Computed values

We ran r²SCAN+rVV10 on Cd2AlAsCl4 (I41/a, no. 88) and found that its magnetization M is 0.00 μB per atom.
When Pd6Ge2Bi (P-62m, no. 189) is calculated with r²SCAN+rVV10, the modulus of rigidity (G) is 39 GPa and the E is 109 GPa.
We ran r2SCAN on Mn3Fe2Ge2Si (Ibam) and found that its calculated density is 7.26 g/cm3, its formation energy ΔE_cp relative to the most competing phases is 79 meV/atom, its E_coh is 4.08 eV atom⁻¹ and its density of states at the Fermi level is 0.38 per eV per atom.
When silver nickelate (Cm, no. 8) is calculated with r2SCAN, the formation energy from the elements is -0.73 eV atom⁻¹.
When Tl5Nb3Se6 (P31m) is calculated with r²SCAN+rVV10, the calculated density is 8.18 g/cm3, the formation energy ΔE_cp relative to the most competing phases is 60 meV/atom, the E_coh is 4.14 eV atom⁻¹ and the density of states at the Fermi level is 0.30 per eV per atom.
When InAl2As3 (Cmc21, no. 36) is calculated with HSE06 with spin-orbit coupling, the HSE06 k-linear spin-splitting coefficient at the CBM is 0.05 eV Å, the Rashba-like share of the spin pattern at the bottom of the conduction band (HSE06 hybrid functional) is 92 %, the single-axis share of the spin texture at the conduction band minimum in HSE06 is 76 %, the HSE06-calculated overall uniaxial share of spin polarisation at the conduction band edge is 76 %, the valley splitting at the valence band maximum (HSE06) is 0.000 meV and the offset of the smallest direct gap above the band gap from the HSE06 hybrid functional with spin-orbit interaction is 0.00 eV.
We ran r2SCAN on TiTaNbMo2Tc2 (Pnma, no. 62) and found that its calculated density is 10.64 g/cm3, its formation energy ΔE_cp relative to the most competing phases is -13 meV/atom, its E_coh is 6.52 eV atom⁻¹ and its density of states at the Fermi level is 0.31 per eV per atom.
We ran r2SCAN on Mn2Fe3Ga3 (Pmmm, no. 47) and found that its mean formation energy of a set of vacancies is 0.54 eV.
We ran HSE06 on Be7Si7B2As16 (P-4) and found that its calculated band gap including spin-orbit coupling is 1.39 eV, its calculated density is 4.24 g/cm3 and its formation energy ΔE_cp relative to the most competing phases is 42 meV/atom.
When SnV2I6 (P-31m, no. 162) is calculated with HSE06, the calculated energy gap is 2.59 eV.
When Ta2W2Pt (P4/nmm) is calculated with revTPSS, the cell volume per atom is 16.3 Å^3/atom.
When Ba2PtH4 (I4/mmm) is calculated with r²SCAN+rVV10, the bulk modulus B_0 is 39 GPa.